Simulation summary

Calculations on I substituting for Se in Zn3SSeTe in Imm2 (1 in 5) with LDA (remark: doubtful: it includes the strain energy of another functional's geometry) yield an energy of substitution of 1.56 eV.
With PBEsol, we obtain for a Mo_Si center in TaSi2 in P3112, no. 151 (substitution level 1/18) a density of states N(E) averaged over approximately EF ± 0.4 eV of 0.359 states/eV per atom.
With PBEsol, we obtain for a neutral Be interstitial in BeV2O6 in C2 (36-atom cell) a cell spin magnetic moment of 2 μB.
With PET-MAD-S 1.6+D3(BJ) (machine-learned potential), we obtain for a Ge_As center (site 3 of 5) in In4Ga2PAs5 in Pmm2, no. 25 (substitution level 1/10) an energy of substitution of 1.39 eV.
Calculations on a Ni_Au center in Nb2Ru2Au in P4/mbm, no. 127 (substitution level 1/6) with SevenNet-0 (machine-learned potential) yield an energy of substitution of 0.68 eV.
With HSE06, we obtain for the (101) surface of SrGa6 in P4/nbm, no. 125 (t_film = 9.5 Å) (remark: doubtful: it includes the strain energy of another functional's geometry) a surface energy of 0.85 J m-2.
Calculations on the (11-20) surface of Mg2Pb2SnS5 in R-3m (5.9 Å film) with PBEsol yield an average nearest-neighbour interatomic distance of 2.558 angstrom, a slab thickness between the outermost nuclei of 4.644 angstrom and a separation of the closest pair of atoms of 2.402 angstrom.
Calculations on Ti5Pt in P2/m, no. 10 with EAM (force field) yield a Voigt–Reuss–Hill shear modulus of 31.56 GPa, a modulus of elasticity (Hill average) of 87.67 GPa, a Poisson's ratio (Voigt–Reuss–Hill average) of 0.389, a vL (polycrystal) of 5.005 km/s, a vt (polycrystal) of 2.134 km/s and a Debye temperature from elastic wave velocities of 277.4 K.